First-principles data

[r2SCAN meta-GGA] AlMgRbF6 (Imma): total magnetic moment per atom = 0.00 Bohr magnetons per atom
[r2SCAN+U] Fe3CoO6 (Cm): maximum local magnetic moment = 3.90 μB, energy of the lowest non-ferromagnetic order relative to the ferromagnetic state = -271 meV per magnetic atom
[HSE06 hybrid DFT] wolframite-type TaScO4: total magnetic moment per atom = 0.00 Bohr magnetons per atom
[r2SCAN meta-GGA] Na2MnAlH6 (Fm-3m): crystal density = 2.22 g/cm3, decomposition energy (negative if stable) = 127 meV per atom, cohesion energy = 2.39 eV atom⁻¹, density of states at the Fermi level = 0.24 per eV per atom
[r2SCAN meta-GGA] WNbKO6 (Pm): crystal density = 5.87 g/cm3, decomposition energy (negative if stable) = 86 meV per atom, cohesion energy = 6.10 eV atom⁻¹
[r2SCAN+rVV10] TaGaCl6 (R3): calculated Eg = 2.07 eV
[r2SCAN meta-GGA] PdHgS2 (C2/m): volume = 21.9 Å^3/atom
[HSE06 hybrid DFT] Fe2MgO4 (Cmcm): maximum local magnetic moment = 3.94 μB, volume magnetization μ0M = 0.00 T, energy of the lowest non-ferromagnetic order relative to the ferromagnetic state = -93 meV per magnetic atom [observed: Fe2MgO4 (Fd-3m): saturation magnetisation 0.145 T (depends on heat treatment); Fe2MgO4 (spinel, Fd-3m): ordered moment 2.48 μB (for Fe, Fe3+ on octahedral B site, 14 mol% Mg on A sites, neutron diffraction)]
[DD-r2SCANH with spin-orbit coupling] AuNa3O2 (Ibam): offset of the lowest direct gap above the band gap computed with DD-r²SCANH = 0.15 eV
[r2SCAN meta-GGA] AlFeSc2Si (C2/m): total magnetic moment per atom = 0.00 Bohr magnetons per atom
[r2SCAN meta-GGA] BeGd2O4 (Pnma): crystal density = 6.93 g/cm3, decomposition energy (negative if stable) = 100 meV per atom, cohesion energy = 6.72 eV atom⁻¹
[r2SCAN linear response] CoTaP (Pnma), transition: Curie: Weiss constant θ from linear-response Jij = 414 K, width of the magnon spectrum calculated by linear response = 491 meV